First-principles data

Formula & System & Theory & Remark & Result \\
\hline
bare Cu(111) & reaction Ru(tmm)(CO)3 → Ru(CO)3* + tmm* (Ru(tmm)(CO)3 = tricarbonyl(trimethylenemethane)ruthenium) at a full inhibitor layer of p-toluidine (bound by toluidine → C7H8N* + ½ H2; 4.0 per nm²), 1.48 nm² cell & optB88-vdW//r2SCAN+rVV10 & not checked against measurements; a surface atom is drawn up, over an unknown barrier; from a constrained structure, not a true saddle; its electronic state is in doubt & apparent activation energy relative to the separated reactants 3.12 eV; barrier height measured from the adsorbed state 3.68 eV; change in transition-state energy due to the inhibitor (inhibited − uninhibited, most favorable site on each) 3.22 eV \\
bare (100) face of TiN & reaction TiBr4 → TiBr3* + Br* at a full inhibitor layer of aniline (bound by aniline → C6H6N* + ½ H2; 4.5 per nm²), less one molecule per cell,, A = 1.78 nm² per cell & rev-vdW-DF2//r2SCAN+rVV10 & not checked against measurements; from a constrained structure, not a true saddle; the top may be a constrained point on the way into the layer & apparent activation energy relative to the separated reactants 0.01 eV; change in transition-state energy due to the inhibitor (inhibited − uninhibited, most favorable site on each) 2.81 eV \\
bare (0001) face of ruthenium & reaction [C7H18NSi]* + Ru(EtCp)2 → EtCp* + [C7H18NSi]Ru(EtCp)* (Ru(EtCp)2 = bis(ethylcyclopentadienyl)ruthenium) at a full inhibitor layer of (diethylamino)trimethylsilane (bound by SiMe3(NEt2) → SiC7H18N* + ½ H2; 1.9 per nm²), A = 1.57 nm² per cell & optB88-vdW//r2SCAN+rVV10 & not checked against measurements; from a constrained structure, not a true saddle & apparent activation energy relative to the separated reactants 4.32 eV; barrier height measured from the adsorbed state 5.13 eV \\
non-crystalline SiO$_{2}$ with 4.1 surface OH groups per square nanometer & reaction O-[C5H10F3Si]* + HfCl4 → O-HfCl3* + [C5H10F3Si]Cl at a full inhibitor layer of (dimethylamino)dimethyl(3,3,3-trifluoropropyl)silane (bound by SiMe2(C2H4CF3)(NMe2) + H* → SiC5H10F3* + C2H7N; 2.1 per nm²), less one molecule per cell,, A = 1.45 nm² per cell & optB88-vdW//r2SCAN+rVV10 & not checked against measurements; one patch of a glass that a learned potential made; the slab has a lower form & apparent activation energy relative to the separated reactants 0.25 eV; barrier height measured from the adsorbed state 1.25 eV; E(adsorbed products) − E(separated reactants) -0.89 eV; reaction energy between isolated reactants and isolated products 0.02 eV \\
amorphous MoO$_{3}$ with an OH density of 4.1 nm⁻², as a model of native Mo oxide & reaction O-H* + Ru(EtCp)(dmpd) → O-Ru(EtCp)* + Hdmpd (Ru(EtCp)(dmpd) = (2,4-dimethylpentadienyl)(ethylcyclopentadienyl)ruthenium), A = 1.46 nm² per cell & rev-vdW-DF2//r2SCAN+rVV10 & r2SCAN+rVV10 missed its lab check on barriers; from a constrained structure, not a true saddle; one patch of a glass that a learned potential made & apparent activation energy relative to the separated reactants -0.48 eV \\
hydroxylated m-ZrO$_{2}$($\bar{1}$11), bridging OH coverage 4.5 nm⁻² & reaction O-H* + MoCl5 → O-MoCl4* + HCl at a full inhibitor layer of trimethoxy(propyl)silane (bound by Si(nPr)(OMe)3 + H* → SiC5H13O2* + CH4O; 2.3 per nm²), less one molecule per cell,, A = 1.33 nm² per cell & r2SCAN+rVV10 & not checked against measurements; other bonds change too & apparent activation energy relative to the separated reactants -2.52 eV; change in transition-state energy due to the inhibitor (inhibited − uninhibited, most favorable site on each) -0.43 eV; E(adsorbed products) − E(separated reactants) -2.78 eV; reaction energy between isolated reactants and isolated products -2.65 eV \\
(0001) surface of β-Si$_{3}$N$_{4}$ bearing 6.0 Si-H bonds and 6.0 NH groups per square nanometer & reaction Si-H* + MoCl5 → Si-Cl* + MoHCl4, A = 1.50 nm² per cell & HSE06-D3(BJ)//r2SCAN+rVV10 & r2SCAN+rVV10 missed its lab check on barriers & apparent activation energy relative to the separated reactants -0.08 eV \\
Cu$_{2}$O(100) with 5.6 bridging OH/nm² (model of native copper oxide) & reaction O-H* + HfCl4 → O-HfCl3* + HCl at a full inhibitor layer of acetylacetone (enol) (bound by Hacac + OH* → C5H7O2* + H2O; 2.8 per nm²), less one molecule per cell,, A = 1.43 nm² per cell & rev-vdW-DF2//r2SCAN+rVV10 & not checked against measurements; the inhibitors move aside, over an unknown barrier & apparent activation energy relative to the separated reactants -0.46 eV; barrier height measured from the adsorbed state 1.08 eV; change in transition-state energy due to the inhibitor (inhibited − uninhibited, most favorable site on each) 0.06 eV; E(adsorbed products) − E(separated reactants) -0.67 eV; reaction energy between isolated reactants and isolated products -0.58 eV \\
bare (110) face of molybdenum & reaction MoCl5 → MoCl4* + Cl* at a full inhibitor layer of pinacolborane (bound by HBpin → BC6H12O2* + ½ H2; 2.6 per nm²), A = 1.54 nm² per cell & optB88-vdW//r2SCAN+rVV10 & not checked against measurements; the top may be a constrained point on the way into the layer & apparent activation energy relative to the separated reactants -0.22 eV \\
model of the native oxide film on cobalt, wurtzite CoO(0001) with bridging OH at a surface density of 5.7 nm⁻² & reaction Ru(tmm)(CO)3 → Ru(tmm)(CO)2* + CO (Ru(tmm)(CO)3 = tricarbonyl(trimethylenemethane)ruthenium) at a full inhibitor layer of (dimethylamino)trimethylsilane (bound by SiMe3(NMe2) + H* → SiC3H9* + C2H7N; 2.8 per nm²), less one molecule per cell,, A = 1.40 nm² per cell & HSE06-D3(BJ)//r2SCAN+rVV10 & not checked against measurements & apparent activation energy relative to the separated reactants 1.07 eV; barrier height measured from the adsorbed state 1.92 eV; change in transition-state energy due to the inhibitor (inhibited − uninhibited, most favorable site on each) -0.11 eV; E(adsorbed products) − E(separated reactants) 0.46 eV; reaction energy between isolated reactants and isolated products 0.60 eV \\
OH/H-terminated Si$_{0.5}$Ge$_{0.5}$(100) (Si-OH and Ge-H on every dimer, alternating from side to side along the row) & reaction Ge-H* + Ru(EtCp)2 → Ge-Ru(EtCp)* + EtCpH (Ru(EtCp)2 = bis(ethylcyclopentadienyl)ruthenium) at a full inhibitor layer of (dimethylamino)trimethylsilane (bound by SiMe3(NMe2) + H* → SiC3H9* + C2H7N; 3.3 per nm²), less one molecule per cell,, A = 1.22 nm² per cell & HSE06-D3(BJ)//r2SCAN+rVV10 & not checked against measurements; a higher saddle may lie on the way; from a constrained structure, not a true saddle; one random arrangement of the alloy & apparent activation energy relative to the separated reactants 2.73 eV; barrier height measured from the adsorbed state 3.73 eV; change in transition-state energy due to the inhibitor (inhibited − uninhibited, most favorable site on each) 1.62 eV \\
bare c-TaN(100) (distorted) & reaction HfCp2Cl2 → C10H9Cl2Hf* + H* (by C-H scission, with the H going to the surface's N; HfCp2Cl2 = dichlorobis(cyclopentadienyl)hafnium), A = 1.54 nm² per cell & r2SCAN+rVV10 & this method missed its lab check on barriers; a structure isn't fully relaxed; the ideal slab's distortion is peculiar to this cell & apparent activation energy relative to the separated reactants -2.00 eV \\
non-crystalline HfO$_{2}$ with 6.7 surface OH groups per square nanometer & reaction O-[C3H9Si]* + LaCp3 → O-La(C5H5)2* + [C3H9Si]C5H5 (LaCp3 = tris(cyclopentadienyl)lanthanum) at a full inhibitor layer of (dimethylamino)trimethylsilane (bound by SiMe3(NMe2) + H* → SiC3H9* + C2H7N; 2.5 per nm²), A = 1.19 nm² per cell & ωB97M-V//r2SCAN+rVV10 & not checked against measurements; one patch of a glass that a learned potential made & apparent activation energy relative to the separated reactants 1.87 eV; barrier height measured from the adsorbed state 3.17 eV; E(adsorbed products) − E(separated reactants) 0.43 eV; reaction energy between isolated reactants and isolated products 0.51 eV \\
bare W(110) & reaction Hf(NMe2)4 → C8H23HfN4* + H* (by C-H scission; Hf(NMe2)4 = tetrakis(dimethylamido)hafnium) at a full inhibitor layer of CF3C2H4SH (bound by CF3C2H4SH → C3H4SF3* + ½ H2; 6.1 per nm²), less one molecule per cell,, 1.48 nm² cell & r2SCAN+rVV10 & not checked against measurements; the reference layer relaxed to a lower form & apparent activation energy relative to the separated reactants 1.86 eV; barrier height measured from the adsorbed state 2.49 eV; change in transition-state energy due to the inhibitor (inhibited − uninhibited, most favorable site on each) 5.48 eV; E(adsorbed products) − E(separated reactants) 0.24 eV \\
hexagonal-phase La$_{2}$O$_{3}$(0001) hydroxylated to 10.0 OH groups/nm² & reaction O-H* + Ru(tmm)(CO)3 → O-Ru(CO)3(tmm·H)* (Ru(tmm)(CO)3 = tricarbonyl(trimethylenemethane)ruthenium), A = 1.20 nm² per cell & optB88-vdW//r2SCAN+rVV10 & r2SCAN+rVV10 missed its lab check on barriers; the saddle may be that of another motion; the slab has a lower form; the surface has many forms, and lower ones may exist & apparent activation energy relative to the separated reactants 0.10 eV \\
amorphous Al2O3 with 7.2 OH per nm² & reaction O-H* + MoO2Cl2 → O-MoO2Cl* + HCl at a full inhibitor layer of trimethoxy(phenyl)silane (bound by SiPh(OMe)3 + H* → SiC8H11O2* + CH4O; 1.8 per nm²), 1.11 nm² cell & rev-vdW-DF2//r2SCAN+rVV10 & not checked against measurements; one patch of a glass that a learned potential made; the slab has a lower form & apparent activation energy relative to the separated reactants 0.32 eV; barrier height measured from the adsorbed state 0.85 eV; E(adsorbed products) − E(separated reactants) 0.29 eV; reaction energy between isolated reactants and isolated products -0.21 eV \\